First-principles data

cubic zinc-blende BeO with 4.17% of the cations substituted by Mg, zero pressure, one Be46Mg2O48 SQS by HSE06 on r²SCAN+rVV10 geometries (remark: not checked against measurements) → valence band offset relative to the wurtzite phase (anion-aligned) -0.04 eV, LUMO level relative to the wurtzite phase's LUMO, aligned at the anions -0.62 eV
rs-AlN with 12.5 cation% Zn and 12.5 cation% Sn, zero pressure, one Al36Zn6Sn6N48 SQS by HSE06 on r²SCAN+rVV10 geometries (remark: not checked against measurements) → valence band offset relative to the wurtzite phase (anion-aligned) 0.03 eV, LUMO level relative to the wurtzite phase's LUMO, aligned at the anions 1.16 eV
layered hexagonal (held flat) Al0.67Sc0.33N with Ca on 8.33% of the cation sites and Si on 8.33% of the cation sites, stress-free, one quasi-random Al24Sc16Si4Ca4N48 cell by HSE06 on r²SCAN+rVV10 geometries (remark: not checked against measurements) → valence band offset relative to the wurtzite phase (anion-aligned) 0.48 eV, LUMO level relative to the wurtzite phase's LUMO, aligned at the anions -0.35 eV
rock salt Al0.67Sc0.33N with P on 4.17% of the anion sites, zero pressure, one Al32Sc16P2N46 SQS by HSE06 on r²SCAN+rVV10 geometries (remark: not checked against measurements) → valence band offset relative to the wurtzite phase (anion-aligned) 0.86 eV, LUMO level relative to the wurtzite phase's LUMO, aligned at the anions -0.54 eV
layered hexagonal (held flat) ZnO with Ca on 16.7% of the cation sites, stress-free, one quasi-random Zn40Ca8O48 cell by HSE06 on r²SCAN+rVV10 geometries (remark: not checked against measurements) → valence band offset relative to the wurtzite phase (anion-aligned) 0.06 eV, LUMO level relative to the wurtzite phase's LUMO, aligned at the anions 0.02 eV
cubic zinc-blende GaN with 25% of the cations substituted by Nd, zero pressure, one Ga36Nd12N48 SQS by HSE06 on r²SCAN+rVV10 geometries (remark: not checked against measurements; 4f levels left out) → valence band offset relative to the wurtzite phase (anion-aligned) -0.01 eV, LUMO level relative to the wurtzite phase's LUMO, aligned at the anions -0.10 eV